r2SCAN-D4/SMD//B3LYP-D4 run on Ge(OH)3-GeH3 + ClO⁻ reaction (aqueous Ge-Ge oxidation, cluster model of Ge), explicit solvation by 3 extra H2O, etchant conc. 1 M, nonconcerted oxidation, alternate mechanism to the lowest found (remark: this method missed its lab check; only the oxidant's O transfer was searched, and its Cl transfer may be much faster; ωB97M-V's barriers for Ge and SiGe are far above those from measured etch rates) finished: maximum Gibbs energy rise from the reactants or any minimum to a later transition state at 25 °C = 38.8 kJ mol⁻¹
harmonic transition-state theory on optB88-vdW//rev-vdW-DF2 run on the reaction CO2* → CO* + O* on Si/Ti-terminated Ti5Si3(0001) (remark: the same calculation in rev-vdW-DF2 missed its lab check on barriers; the program warned about an electronic state; the saddle is mainly another motion than the bond's breaking) finished: log10 of the rate constant of the forward reaction in s⁻¹ at 200 °C = 7.8, log10 of the rate constant of the forward reaction in s⁻¹ at 300 °C = 8.7, log10 of the rate constant of the forward reaction in s⁻¹ at 400 °C = 9.3, log10 of the reactive sticking probability at 300 °C = 0.0
harmonic transition-state theory on r2SCAN+rVV10//rev-vdW-DF2 run on the reaction Ru(C6H6)(tmm)* → Ru(tmm)* + C6H6* on Ru(0001) precovered with 3.1 tmm per nm², 1.59 nm² cell, tmm: trimethylenemethane (remark: the same calculation in rev-vdW-DF2 missed its lab check on clean surfaces' barriers; no saddle, and the path may rise further; may be too fast, as any rise to the separated fragments isn't counted) finished: log10 of the rate constant of the forward reaction in s⁻¹ at 200 °C = -36.0, log10 of the rate constant of the forward reaction in s⁻¹ at 300 °C = -27.7, log10 of the rate constant of the forward reaction in s⁻¹ at 400 °C = -22.0, log10 γ (reaction probability per gas-phase collision with the surface, no blocking by the layer, 300 °C) = -39.5
DFT (PBEsol) run on wurtzite AlN with Zn on 16.7% of the cation sites and Zr on 16.7% of the cation sites, (0001) film at 0% biaxial strain, one quasi-random Al32Zn8Zr8N48 cell, uniform polarization reversal through the layered hexagonal structure (remark: the same calculation in r2SCAN+rVV10 missed its lab check; real films switch at far lower fields) finished: intrinsic coercive field for forward switching, from the steepest slope of the energy path = 24.6 MV/cm, intrinsic coercive field from max. dE/dP along the path, backward switching = 24.4 MV/cm
r2SCAN+rVV10 run on La2O3(0001) (hexagonal, hydroxylated, 10.0 OH/nm²), surface O atom (bonded to 3 La, and to Hf of the adsorbate; 1.0 Å below the adsorbate-free surface's top heavy atom) beside the adsorbed product of the step O-Hf(C5H5)(NMe2)2* + H2O → O-Hf(C5H5)(NMe2)(OH)* + HNMe2 (earlier: HfCp(NMe2)3 binds at O-H and loses NMe2 as HNMe2), θ = 0.83 nm⁻² (remark: one of several forms of this termination; the surface is metastable, as it has a lower form; the product may have lower forms) finished: shortest O–La bond length = 2.44 angstrom, maximum O–La bond length = 2.53 angstrom, O–Hf bond length to the adsorbate = 2.01 angstrom
LAK on r2SCAN geometries run on amorphous In-Zn oxide (In:Zn = 1:1), O atom (bonded to 1 In and 2 Zn; 2.91 Å from the defect) at interstitial H (charge +1; as a hydroxyl; nearest metals In at 2.6 Å, In at 2.7 Å, In at 2.8 Å, Zn at 3.0 Å and In at 3.1 Å) (remark: such values missed their lab check; a learned potential made the glass) finished: ¹⁷O quadrupolar coupling constant C_Q = 4.02 MHz
LAK on r2SCAN geometries run on amorphous In-Ga-Zn-O (In:Ga:Zn = 10:1:1), O atom (bonded to 4 In; 3.78 Å from the defect) at interstitial H (charge -1; as a hydroxyl; nearest metals In at 2.6 Å, In at 2.6 Å, In at 2.8 Å, In at 2.9 Å and Zn at 2.9 Å) (remark: such values missed their lab check; a learned potential made the glass; metals trap two of the electrons, and in HSE06 such forms are almost never as stable as charge +1; includes a lasting rearrangement of the glass) finished: ¹⁷O quadrupolar coupling constant C_Q = -1.91 MHz
r2SCAN+rVV10 run on SiO2 (amorphous, Si:OH = 6:1, model formula Si36O75H6), one NO molecule, static geometry at the minimum-energy site of one simulation cell, centre 3.14 Å from the closest atom of the guest-free glass, closest contact N···H = 2.10 Å (remark: the glass is a bond-switching model; the search can miss sites where the gas takes an electron or reacts) finished: largest harmonic wavenumber of the guest species with the host immobilized = 2000 cm⁻¹, guest harm. vib. freq. (2nd highest, glass fixed) = 160 cm⁻¹, harmonic vibrational frequency of the guest's 3rd highest mode with the glass atoms frozen = 120 cm⁻¹, 4th highest harmonic normal-mode frequency of the gas species with the glass network fixed = 70 cm⁻¹, 5th highest harmonic normal-mode frequency of the gas species with the glass network fixed = 60 cm⁻¹, 6th highest harmonic normal-mode frequency of the gas species with the glass network fixed = 50 cm⁻¹
r2SCAN+rVV10//rev-vdW-DF2 run on CH3C(CH3)NCCH2(ads) → CH3CCH3(ads) + CH2CN(ads) on η2-phase CuAl(001), Al/Cu-terminated, Miller indices referred to axes b < c < a (remark: the same calculation in rev-vdW-DF2 missed its lab check) finished: activation barrier relative to the adsorbed reactant = 1.04 eV
RPBE//rev-vdW-DF2 run on CHCHC(ads) → CHCC(ads) + H(ads) on clean Si-terminated ZrSi2(021), axes c < a < b (remark: a much lower path may exist) finished: activation barrier relative to the adsorbed reactant = 1.57 eV
r2SCAN with semicore states run on amorphous In-Ga-Zn oxide (In:Ga:Zn = 1:4:1), Ga atom (bonded to 4 O at 1.82 to 1.87 Å), defect-free, quenched sample 5 (remark: such values missed their lab check; a learned potential made the glass) finished: ⁷¹Ga C_Q = 23.1 MHz
r2SCAN+rVV10 run on Ga2O3 with an amorphous structure, reaction Ga-O + NH3 → Ga-NH2 + H-O of one molecule with one Ga-O bond, attack on Ga bonded to 4 O, cleaving one typical 1.88 Å bond to O that links 3 Ga, at 123° and 136° to that bond (remark: a learned potential made the glass; other bonds change too; the attacked bond doesn't fully break) finished: zero-point energy (ZPE) contribution to the transition state energy, referenced to the isolated molecule and the empty glass = 0.02 eV, reaction-energy zero-point correction ΔZPE (free gas and pristine glass as reference) = 0.15 eV
HSE06 on r2SCAN geometries run on c-SrTiO3:H (Pm-3m) with H_O on 4.17% of O sites, 2.1×10²¹ cm⁻³, neutral dopants on a regular lattice, r2SCAN cell of the dopant-free crystal, SOC off (remark: not checked against measurements) finished: EF − EC = 0.242 eV
r2SCAN on HSE06 geometries run on anatase TiO2 in I41/amd, tetragonal, Ni_{Ti} center, charge +1, spin 1/2, about Cs symmetry, nucleus: O with 1 Ni at 1.88 Å and 2 Ti at 1.96 to 1.99 Å, 2.6 Å from the atom with the most spin, mean of 2 alike (remark: a lower, rearranged state exists; in a test radical the isotropic part was over 25% off the all-electron value) finished: isotropic ¹⁷O hyperfine constant A_iso = -8.27 MHz, ¹⁷O dipolar hyperfine coupling T (A∥ = a_iso + 2T) = -6.33 MHz
r2SCAN+rVV10 run on a-SiO2 (4.1 OH/nm²), surface O atom (bonded to Si, and to Sb of the adsorbate; 0.3 Å below the adsorbate-free surface's top heavy atom; one of 2 alike) beside the adsorbed product of the step O-H* + O-Sb(OEt)2* → (O)2Sb(OEt)* + EtOH (earlier: Sb(OEt)3 binds at O-H and loses OEt as EtOH), θ = 0.69 nm⁻² (remark: one small patch, and a learned potential made the glass; the surface is metastable, as it has a lower form; the product may have lower forms) finished: d(O–Si) = 1.60 angstrom, O–Sb bond length to the adsorbate = 1.97 angstrom
r2SCAN on HSE06 geometries run on 4H-SiC, substitutional vanadium impurity at the Si site adjacent to a substitutional Al impurity at the Si site, 4H polytype, charge -1, spin 1/2, on the hexagonal site of Si and the quasi-cubic site of Si, about Cs symmetry, nucleus: Si with 4 C at 1.84 to 1.90 Å, 3.11 Å from the atom with the most spin, mean of 2 alike (remark: the isotropic part lacks core polarization) finished: isotropic HFCC of ²⁹Si = -32.9 MHz, b(²⁹Si) (A∥ = a + 2b) = -1.69 MHz
r2SCAN on HSE06 geometries run on tetragonal GeO2, N_{O}–Al_{Ge} center, charge +1, spin 1/2, about C1 symmetry, nucleus: O with 2 Ge at 1.85 to 1.87 Å and 1 Al at 1.92 Å, 2.39 Å from the atom with the most spin (remark: this charge is never the stable one) finished: nuclear quadrupole coupling constant of ¹⁷O = 5.97 MHz, atomic spin population (Voronoi partitioning) = 0.079 electrons
DFT-LDA run on perovskite BaZrO3 with 1 Zn for Zr and 2 La for Ba in 8 formula units, lowest arrangement found, stress-free, space group P1, pseudocubic axes a ≤ b ≤ c (remark: not checked against measurements; includes local shifts around the defects) finished: avg. Zr polar shift ∥ a = 0.007 angstrom, site-averaged Zr polar displacement δb = 0.011 angstrom, average Zr polar off-centering along c = 0.027 angstrom
RPBE run on Mg diffusing along the Cu(111)/TiN(111) CSL interface (Ti termination), periodic interface cell with 4:3 surface cells, 30° between the lattices, TiN strain -2.4% × -2.4% (remark: the same calculation in r2SCAN missed its lab check; an idealized interface) finished: migration energy of the Mg–vacancy pair on Cu sites along [-101] = 0.60 eV, migration energy of the Mg–vacancy pair on Cu sites along [1-21] = 0.60 eV
PBEsol ΔSCF on r2SCAN+rVV10 geometries run on bare monoclinic ZrO2(-111), Zn atom (bonded to 2 C, and to 2 O of the surface) of intact adsorbed ZnEt2, coverage 0.75 per nm² (remark: not checked against measurements) finished: Zn 2p3/2 XPS shift relative to Zn bonded to 2 C in diethylzinc vapor = -2.18 eV
r2SCAN ΔSCF run on a-GaZnO (Ga:Zn = 1:1), Zn atom (with a share of the trapped electrons; neighbours O at 1.85 and 2.33 Å; nearest metal Ga at 2.40 Å; 2.17 Å from the defect) at an O vacancy holding one H (charge -1; as H on metal; the missing O was bonded to 2 Ga and 1 Zn; nearest metals Ga at 1.7 Å, Ga at 2.0 Å, Zn at 2.2 Å, Ga at 3.6 Å and Ga at 3.6 Å) (remark: not checked against measurements; a learned potential made the glass; metals trap two of the electrons; without the cell's charged background, about 0.2 eV higher per unit of positive charge) finished: Zn 2p chemical shift in binding energy, referenced to the average of all Zn sites in the defect-free film = 0.38 eV
harmonic transition-state theory on RPBE//rev-vdW-DF2 run on reaction H2* + Cl* → HCl* + H* on Ni-terminated δ-Ni2Si(100) (axes b < a < c) precovered with 5.7 Cl per nm², 1.05 nm² surface supercell finished: log10 of the forward rate constant in site⁻¹ s⁻¹ at 200 °C and unit coverages = 3.1, log10 of the forward rate constant in site⁻¹ s⁻¹ at 300 °C and unit coverages = 4.7, log10 of the forward rate constant in site⁻¹ s⁻¹ at 400 °C and unit coverages = 5.9
LAK on r2SCAN geometries run on a-GaZnO (Ga:Zn = 1:2), Ga atom (bonded to 4 O; 3.40 Å from the defect) at interstitial H (charge -1; as a hydroxyl; nearest metals Zn at 2.4 Å, Zn at 2.4 Å, Zn at 2.7 Å, Zn at 2.9 Å and Ga at 3.3 Å) (remark: such values missed their lab check; a learned potential made the glass; metals trap two of the electrons, and in HSE06 such forms are almost never as stable as charge +1; includes a lasting rearrangement of the glass) finished: ⁷¹Ga C_Q = -8.8 MHz
ωB97M-V/C-PCM//B3LYP-D4 run on splitting of Zn(OH)(H2O)2-OIn(OH)2(H2O) at the Zn-O linkage by aqueous HF etchant (cluster model for IGZO, ITO and other In, Ga, Zn or Sn oxides), 3 extra explicit H2O, [etchant] = 1 M, incoming ligand coordinates to the metal first (remark: this method missed its lab check; includes the metal's uptake of water; the metal may hold too few waters; forms with a further bridge, which can be much lower, were left out) finished: G_rel of the reactant complex (RC) at 25 °C, with the infinitely separated reactants set to zero = -52.7 kJ mol⁻¹, Gibbs energy of activation Δ‡G for TS1 measured from the isolated reactants (formation of the Zn-F bond, 25 °C) = -31.6 kJ mol⁻¹, ΔG(INT) relative to isolated reactants (bond unbroken, new metal-bound group other than H₂O, T = 25 °C) = -61.4 kJ mol⁻¹, Gibbs energy of TS II relative to the separated reactants, Zn–O bond formation and Zn–O bond cleavage, 25 °C = -23.1 kJ mol⁻¹, product-complex free energy at 25 °C, referenced to the free reactants = -47.6 kJ mol⁻¹
HSE06 ΔSCF run on a-Al2O3 on a-SiO2, O atom (bonded to 3 Al at 1.71 to 1.87 Å; 1.8 Å from the defect's centre; 1.5 Å into the amorphous Al2O3 from the interface) at an O vacancy with added 2 H (charge 0; 2.2 Å into the amorphous Al2O3 from the interface) in a stack (remark: atoms' shifts narrowly missed their lab check; one small model of the interface) finished: oxygen 1s binding energy minus its average over the interior of the amorphous Al2O3 lacking the defect = -0.19 eV
r2SCAN with semicore states run on a-GaZnO (Ga:Zn = 5:1), O atom (bonded to 3 Ga at 1.83 to 1.89 Å) (the higher in coupling of 2 such), quenched, defect-free, sample ID 6 (remark: such values missed their lab check; a learned potential made the glass) finished: ¹⁷O quadrupolar coupling constant C_Q = 6.15 MHz
transition-state theory with Eckart tunneling on ωB97M-V//ωB97X-D3(BJ) run on homogeneous gas reaction in which GeCl4 and BBr3 swap ligands to yield GeBrCl3 and BBr2Cl (remark: not checked against measurements) finished: log10 P_rxn (per collision, T = 100 °C, high-pressure limit) = -19.8, log10 P_rxn (per collision, T = 200 °C, high-pressure limit) = -16.8, log10 P_rxn (per collision, T = 300 °C, high-pressure limit) = -14.8, log10 P_rxn (per collision, T = 400 °C, high-pressure limit) = -13.4
transition-state theory on PBEsol run on lone Zn ad-atom directly on MgO(100), with no layer in between (remark: the same calculation in r2SCAN+rVV10 missed its lab check on barriers; the prefactor is assumed, and may be tenfold off; only a scale, as the barrier is under 3 kT) finished: Γ_hop per path in the easiest direction at 25 °C = 1.6e+12 s⁻¹, Γ_hop per path in the easiest direction at 100 °C = 2.6e+12 s⁻¹, Γ_hop per path in the easiest direction at 250 °C = 5e+12 s⁻¹, Γ_hop per path in the easiest direction at 400 °C = 7.7e+12 s⁻¹
HSE06 hybrid DFT run on interstitial O near the interface of amorphous ZrO2 on amorphous SiO2, 0.4 Å into the amorphous ZrO2 from interface 1, bonded to 1 O + 1 Zr at charge +2, bonded to 1 Si + 1 Zr at charge -2 (remark: one site in one model; the glass itself may hold the carrier; includes a wider rearrangement of the stack; not converged with the cell's size; this method missed its lab check) finished: trap energy ET − EV for the +2/+1 transition, with respect to the a-ZrO2 valence band = 0.54 eV, Ec − E(+2/+1), amorphous ZrO2 = 4.52 eV, trap energy ET − EV for the +2/+1 transition, with respect to the a-SiO2 valence band = 1.31 eV, Ec − E(+2/+1), amorphous SiO2 = 6.16 eV
transition-state theory with Eckart tunneling on PBE0-D3(BJ)//ωB97X-D3(BJ) run on gas-phase silylation Hf(N(CH3)2)3Cp + Si2H6 → Hf(N(CH3)2)2(SiH3)Cp + SiH3N(CH3)2 (remark: not checked against measurements) finished: log10(k∞/cm³ molecule⁻¹ s⁻¹) at 100 °C = -28.5, log10(k∞/cm³ molecule⁻¹ s⁻¹) at 200 °C = -26.1, log10(k∞/cm³ molecule⁻¹ s⁻¹) at 300 °C = -24.5, log10(k∞/cm³ molecule⁻¹ s⁻¹) at 400 °C = -23.3
r2SCAN+rVV10 run on GeSe2 with an amorphous structure, one Cl2 molecule, lowest-energy site in one cell, centered 3.25 Å from the nearest atom of the pristine glass, shortest contact Cl–Se 2.69 Å (remark: not checked against measurements; a learned potential made the glass; for the intact gas, which may also react with the glass; the gas is partly an ion, which semilocal DFT favours) finished: binding energy of the dissolved species in the host (free gas as zero, negative if bound) = -0.70 eV, zero-point energy correction to the solution energy = 0.02 eV
rev-vdW-DF2 run on inward hopping of Cl atoms at the CoSi2(110) surface with Co/Si termination, Cl areal density 1.2 nm⁻², from the energetically preferred site in the top 2.15 Å to that 2.15–4.3 Å below the surface (remark: not checked against measurements; metastable, as a structure with a displaced host atom lies over 1 eV lower; a lower route may have been missed; the saddle leads to a state with a displaced host atom; not the effective barrier, as the route passes a lower minimum that would trap the atom) finished: saddle-point energy relative to the initial site, ZPE not included = 0.01 eV